## Y2OSeF2 (space group No. 166)
MS1 results
calculated band gap: 3.11 eV

## Tl3TeCl (space group No. 12)
r²SCAN+rVV10 results
effective mass of electrons: 0.49 m0

## Cu2GaBTe4 (space group I-4)
PBEsol results
remark: doubtful
static k value: 14.4

## ZrSnPtS6 (space group No. 156)
optPBE-vdW results
formation energy per atom: -0.90 eV per atom

## chalcopyrite CGSe, -0.8% uniaxial strain along [100]
PBEsol results
remark: without LO-TO splitting
top zone-centre optical mode: 245 1/cm
experiment: unstrained CuGaSe2 (chalcopyrite, I-42d): highest zone-centre phonon 273 cm⁻¹ (single crystal, E mode, Raman)

## Mg2Pd (space group I4/mmm), on the lattice of Ti2Pd
EAM (force field) results
lowest ω_opt(Γ) (< 0 if imaginary): 247.0 1/cm

## RbKSb2S4 (space group C2)
PBEsol results
B_0: 16 GPa

## ZrAgInAl (space group No. 47)
r²SCAN+SOC results
formation energy per atom: -0.34 eV per atom